Relaxed structures from a DFT study of the gas-phase protolysis WH3(O)Cl + H2 → WH4(O) + HCl

They can include metastable forms and fragments. Learned potentials proposed many of the starting structures.

The products' complex (1 Cl, 5 H, 1 O and 1 W atoms, singlet), relaxed in ωB97X-D3(BJ):
8
pbc="F F F"
W 0.299 -0.309 0.179
Cl -0.912 1.911 -0.146
H -0.268 0.26 1.718
H 0.287 -1.507 1.371
H 0.17 -1.921 -0.315
O 1.925 0.03 -0.019
H -0.482 -0.478 -1.362
H -1.019 2.015 -1.426
